{"formula": "HgZrCO", "sg": "P3m1", "xc": "DFT (PBEsol)", "lowest zone-centre optic mode frequency (negative when imaginary) [cm-1]": -43.37}
{"formula": "OsIrS4 (osmium iridium sulfide)", "sg": "P2/m", "case": "under 1.5 GPa pressure", "xc": "rVV10", "lattice parameter along the a axis [Å]": 4.945, "b [Å]": 3.515, "c lattice constant [Å]": 6.179, "density ρ [g/cm^3]": 7.896, "⟨dNN⟩ [Å]": 2.394, "distance from osmium to the closest atom in its first coordination shell [Å]": 2.389}
{"formula": "WC-type MoC", "xc": "PBE+SOC", "volume [Å³/atom]": 10.4}
{"formula": "AuCu2 intermetallic", "sg": "P-3m1", "case": "-2% axial strain in the [0001] direction", "xc": "DFT-LDA", "lattice parameter along the a axis [Å]": 2.738, "c lattice constant [Å]": 6.079, "density ρ [g/cm^3]": 13.64, "⟨dNN⟩ [Å]": 2.496, "distance from copper to the closest atom in its first coordination shell [Å]": 2.420, "first-shell Cu bond distance (max.) [Å]": 2.738}
{"formula": "AlGa2NAs2", "sg": "Cm", "xc": "PET-OMat-S (machine-learned potential)", "lowest zone-centre optic mode frequency (negative when imaginary) [cm-1]": 83.42}
{"formula": "YScAuGa intermetallic", "sg": "F-43m", "xc": "TPSS", "near-Fermi-level density of states (DOS, window half-width ≈ 0.4 eV) [states/eV per atom]": 0.779}
{"formula": "ordered Hf0.5Ti0.5N", "sg": "P4/mmm", "xc": "DFT (PBEsol)", "θD from the mean sound velocity [K]": 637.9}
{"formula": "ordered Mg0.5Hg0.5I2", "sg": "P-4m2", "case": "under biaxial strain of +1.5% in the (001) plane, other dimensions fixed", "xc": "PBE+D3(BJ)", "E_strain [meV atom⁻¹]": 1.758, "average in-plane stress (σxx + σyy)/2 (tensile > 0) [GPa]": 0.463}